Simulation summary

formula, symmetry, case, measured, theory, remark, electron affinity (EA) [eV]
monoclinic In₃Se₂S, "Cm, no. 8", "ultrathin sheet, 2 layers", -, vdW-DF-cx, doubtful, 4.66
zinc blende GaAs, "F-43m, no. 216", "(110)-oriented surface, 14.2 Å film", "electron affinity = 4.07 eV (single crystal, (110) face, photoelectric threshold minus gap)", DFT-PBE, -, 4.15
low quartz (SiO₂), -, "(0001)-oriented surface, 5.5 Å film", SiO2 (phase not stated): electron affinity = 0.9 eV, DFT (LDA), -, 4.85
trigonal LaAgZnAs₂, "P3m1, no. 156", "(11-20)-oriented surface, 6.4 Å film", -, HSE06@PBE, -, 3.13
orthorhombic SnGeSe₂, "Pmc2₁, no. 26", "ultrathin sheet, 1 layer", -, HSE06@PBE, doubtful, 3.55
geikielite (MgTiO₃), "R-3, no. 148", "(0001)-oriented surface, 18.5 Å film", -, DFT-r2SCAN, -, 1.99
BaCl2, P-62m, "(10-10) surface, 20.8 Å film", -, DFT-PBEsol, -, 2.35
LiYS2, R-3m, "(11-20) surface, 7.7 Å film", -, HSE06@PBE, -, 2.37
θ-Al2O3, C2/m, "(100) surface, 11.6 Å film", Al2O3 (phase not stated): electron affinity = 1.92 eV, DFT-PBE, -, 2.62
HfSTe, -, "ultrathin sheet, under +2% of biaxial strain in its plane", -, HSEsol, doubtful, 4.55
CaBiS₂F, -, ultrathin sheet, -, WC, -, 4.40
rhombohedral InGaN₂, "R3m, no. 160", "(11-20)-oriented surface, 6.8 Å film", -, vdW-DF-cx, -, 4.47
trigonal GaAl₂As₃, "P3m1, no. 156", "(11-20)-oriented surface, 10.0 Å film", -, DFT-PBEsol, -, 4.54
MgO, Fm-3m, "(001) surface, 10.5 Å film", MgO (Fm-3m): electron affinity = 0.85 eV, rSCAN, -, 1.27
tetragonal LiAlO₂, "P4₁2₁2, no. 92", "(001)-oriented surface, 9.4 Å film", -, PBE+D3(BJ), -, 2.49
rock-salt LiCl, Fm-3m, "(110) surface, 8.9 Å film", -, DFT-PBEsol, -, 1.54